DFT results

crystal  symmetry  method  relative excess of N(E) just below EF over N(E) just above [%]  smaller of the densities of states just below and just above the Fermi level [per eV per atom]
tetragonal O2 Sc2 Sn1  I4/mmm  r²SCAN  11  0.16